DFT results

LDA gives InAlO3 (R3) (+2.25% biaxial strain in the (0001) plane) (remark: doubtful) a hole mass (harmonic mean over directions) of 2.931 m_e.
GGA-PBEsol gives ordered Hf0.25Zr0.375Ti0.375N (No. 10) ((001)-plane biaxial strain: -1.5%) a density of states within about 0.4 eV of the Fermi level of 0.343 states/eV per atom, an energy relative to the unstrained cell of 10.69 meV/atom and a mean in-plane stress, positive in tension of -10.94 GPa.